First-principles data

crystal & symmetry & case & method & result \\
\hline
Sc2InAl3Cu3O12 & Cm & - & SevenNet-0 (machine-learned potential) & heat of formation -2.21 eV atom⁻¹ \\
AuBiSe2 & P3m1 & - & PBE+D3(BJ) & unit-cell parameter a 4.333 Å; lattice parameter c 7.077 Å; theoretical density 8.138 g/cm^3; mean nearest-neighbour (NN) spacing 2.714 Å \\
Sn5S3Se7 & P3m1 & +3% biaxial strain in the (0001) plane, other dimensions held & SevenNet-0+D3(BJ) (machine-learned potential) & strain energy 15.80 meV/atom; half-trace of the in-plane stress tensor (compression negative) 3.280 GPa \\
Ti3SiO8 & C2/m & on the lattice of Sn3SiO8 & PBEsol & computed minimum direct band gap 1.283 eV \\